DFT results

r²SCAN gives Pd5In3 in Pbam, orthorhombic a magnetic moment per atom of 0.00 μB/atom. r²SCAN gives ZnAl2Te4 in C2221 a magnetic moment per atom of 0.00 μB/atom. r²SCAN+rVV10 predicts that TlAuSe in Cmcm has a magnetic moment per atom of 0.00 μB/atom. r²SCAN predicts that Na4NH2(NH2) in Cm, monoclinic has a magnetic moment per atom of 0.00 μB/atom.